DFT results

The reaction Hf-O + H2O → Hf-OH + H-O of one molecule with one Hf-O bond in amorphous phase of Hf2Si2O5N2 (lowest-lying among such bonds considered) was studied in PBE0-D3(BJ) on r2SCAN+rVV10 geometries (remark: barely checked against measurements; a learned potential made the glass; probably about 0.2 eV too low, to judge by coupled cluster on molecules; the search is unsure in glasses with a metal; the attacked bond doesn't fully break), where its TS energy (relative to the isolated molecule and bare glass) equals -0.84 eV. Within optB88-vdW//r2SCAN+rVV10, the reaction Ru(EtCp)2 → C14H17Ru* + H* (by C-H scission; Ru(EtCp)2 = bis(ethylcyclopentadienyl)ruthenium) at a full inhibitor layer of (dimethylamino)trimethylsilane (bound by SiMe3(NMe2) → SiC5H14N* + ½ H2; 2.0 per nm²), less one molecule per cell, on bare (110) face of tungsten (1.48 nm² supercell) (remark: not checked against measurements; other bonds change too) is found to have a transition-state energy referenced to the reactants at infinite separation of -2.66 eV, an increase in TS energy caused by the inhibitor, relative to the uninhibited surface, each at its best site of 0.46 eV and a ΔEr for forming the adsorbed products from the non-interacting reactants of -3.64 eV. The reaction Mo(CO)6 → Mo(CO)5* + CO at a full inhibitor layer of bis(dimethylamino)dimethylsilane (bound by SiMe2(NMe2)2 + H* → SiC4H12N* + C2H7N; 1.8 per nm²), less one molecule per cell, on amorphous Al2O3 with 7.2 OH per nm² (1.11 nm² cell) was studied in HSE06-D3(BJ)//r2SCAN+rVV10 (remark: not checked against measurements; an unconfirmed saddle; one patch of a glass that a learned potential made; the slab has a lower form), where its transition-state energy referenced to the reactants at infinite separation equals 0.29 eV and its activation barrier from the adsorbed state equals 1.15 eV. The reaction O-[C4H12NSi]* + Ru(dmpd)2 → O-Ru(dmpd)* + [C4H12NSi]dmpd (Ru(dmpd)2 = bis(2,4-dimethylpentadienyl)ruthenium) at a full inhibitor layer of bis(dimethylamino)dimethylsilane (bound by SiMe2(NMe2)2 + H* → SiC4H12N* + C2H7N; 2.1 per nm²) on amorphous SiO2 with 4.1 OH per nm² (1.45 nm² cell) was studied in optB88-vdW//r2SCAN+rVV10 (remark: not checked against measurements; a higher saddle may lie on the way; a spectator ligand has slipped on or left its metal; one patch of a glass that a learned potential made; the slab has a lower form), where its transition-state energy referenced to the reactants at infinite separation equals 3.26 eV and its activation barrier from the adsorbed state equals 4.46 eV. The reaction HfCl4 → HfCl3* + Cl* at a full inhibitor layer of acetic acid (bound by AcOH + OH* → C2H3O2* + H2O; 3.8 per nm²), less one molecule per cell, on disordered RuO2 adlayer on Ru(0001) with surface OH coverage of 3.8 per nm² (model of native RuOx on Ru) (1.57 nm² supercell) was studied in optB88-vdW//r2SCAN+rVV10 (remark: not checked against measurements; its electronic state is in doubt; one patch of a glass that a learned potential made; the reference layer relaxed to a lower form), where its transition-state energy referenced to the reactants at infinite separation equals -1.31 eV, its activation barrier from the adsorbed state equals 0.39 eV, its increase in TS energy caused by the inhibitor, relative to the uninhibited surface, each at its best site equals 0.55 eV and its ΔEr for forming the adsorbed products from the non-interacting reactants equals -1.30 eV. Within r2SCAN+rVV10, the reaction AlMe3 → C3H8Al* + H* (by C-H scission; AlMe3 = trimethylaluminium) at a full inhibitor layer of butanethiol (bound by BuSH → C4H9S* + ½ H2; 5.7 per nm²) on bare (0001) face of ruthenium (1.57 nm² supercell) (remark: not checked against measurements; a higher saddle may lie on the way; other bonds change too; the inhibitors move aside, over an unknown barrier; the top may be a constrained point on the way into the layer) is found to have a transition-state energy referenced to the reactants at infinite separation of 2.18 eV and an increase in TS energy caused by the inhibitor, relative to the uninhibited surface, each at its best site of 3.89 eV. The reaction Si-O + NH3 → Si-NH2 + H-O of one molecule with one Si-O bond in amorphous SiOCN with 11% H (modelled as Si40O40N18C10H14) (lowest found in a search over such bonds) was studied in rev-vdW-DF2 on r2SCAN+rVV10 geometries (remark: barely checked against measurements; the glass is a bond-switching model; probably about 0.2 eV too low, to judge by coupled cluster on molecules), where its TS energy (relative to the isolated molecule and bare glass) equals 0.17 eV. The reaction [C5H13O2Si]* + Ru(tmm)(CO)3 → [C5H13O2Si]Ru(tmm)(CO)2* + CO (Ru(tmm)(CO)3 = tricarbonyl(trimethylenemethane)ruthenium) at a full inhibitor layer of trimethoxy(propyl)silane (bound by Si(nPr)(OMe)3 + H* → SiC5H13O2* + CH4O; 1.6 per nm²), less one molecule per cell, on amorphous Ta2O5 film surface with an areal OH density of 4.7/nm² (1.27 nm² supercell) was studied in optB88-vdW//r2SCAN+rVV10 (remark: not checked against measurements; an unconfirmed saddle; one patch of a glass that a learned potential made; the slab has a lower form), where its transition-state energy referenced to the reactants at infinite separation equals 1.13 eV and its activation barrier from the adsorbed state equals 1.95 eV. The reaction Si-H + H2 → Si-H + H2 of one molecule with one Si-H bond in hydrogenated amorphous silicon carbonitride (SiCN:H) with 39% H (modelled as Si36N22C28H54) (at one 1.49 Å bond picked as typical, with the attacked Si bonded to 1 H, 1 N and 2 C, and the leaving H to 1 Si) was studied in rev-vdW-DF2 on r2SCAN+rVV10 geometries (remark: barely checked against measurements; the glass is a bond-switching model; other bonds change too; probably about 0.2 eV too low, to judge by coupled cluster on molecules), where its TS energy (relative to the isolated molecule and bare glass) equals 2.45 eV and its ΔE‡ relative to the molecule's lowest minimum beside the bond equals 2.41 eV. The reaction MoOF4 → MoOF3* + F* at a full inhibitor layer of butanethiol (bound by BuSH → C4H9S* + ½ H2; 5.6 per nm²) on bare TiN(100) (1.78 nm² cell) was studied in rev-vdW-DF2//r2SCAN+rVV10 (remark: not checked against measurements; other bonds change too; the inhibitors move aside, over an unknown barrier; the reference layer relaxed to a lower form; the top may be a constrained point on the way into the layer), where its transition-state energy referenced to the reactants at infinite separation equals 0.91 eV and its increase in TS energy caused by the inhibitor, relative to the uninhibited surface, each at its best site equals 4.16 eV. Within optB88-vdW//r2SCAN+rVV10, the reaction Mo(PhEt)2 → C16H19Mo* + H* (by C-H scission; Mo(PhEt)2 = bis(ethylbenzene)molybdenum) at a full inhibitor layer of butanethiol (bound by BuSH → C4H9S* + ½ H2; 5.9 per nm²), less one molecule per cell, on bare Mo(110) (1.54 nm² cell) (remark: not checked against measurements; a structure isn't fully relaxed; an unconfirmed saddle) is found to have a transition-state energy referenced to the reactants at infinite separation of 1.10 eV and an increase in TS energy caused by the inhibitor, relative to the uninhibited surface, each at its best site of 3.96 eV. The reaction Si-O + H2O → Si-OH + H-O of one molecule with one Si-O bond in amorphous phase of Al2SiO5 (site selected as typical, Si–O distance 1.61 Å, first shell of 4 O for the attacked Si and 2 Si for the leaving O, Si–O–Si = 144°) was studied in r2SCAN+rVV10 (remark: barely checked against measurements; a learned potential made the glass; other bonds change too; probably about 0.2 eV too low, to judge by coupled cluster on molecules; the search is unsure in glasses with a metal; the highest of 2 saddles; a higher saddle may lie on the way), where its TS energy (relative to the isolated molecule and bare glass) equals 1.21 eV.